DFT results

PBEsol run on rock-salt scandium nitride (110) (Fm-3m), 6.3 Å film finished: conduction band minimum below the vacuum level = 2.6 eV
WC run on HgPd, thin (110)-oriented layer, about 11 Å thick, with In for the outermost Hg (remark: doubtful) finished: D(E) averaged from about 0.2 eV below to about 0.2 eV above E_F = 0.367 states/eV per atom
PET-OMat-S (machine-learned potential) run on CuPt-ordered AlInP2, Hg-for-In substitution, 1 in 7 finished: energy of substitution = 1.3 eV
r²SCAN run on ZrHf2Se3Te3 (Cm) finished: D(E) averaged from about 0.2 eV below to about 0.2 eV above E_F = 0.121 states/eV per atom